First-principles data

Fe2NiI6Br2 (P-3, trigonal) by r²SCAN+U+rVV10 → formation enthalpy -0.3 eV atom⁻¹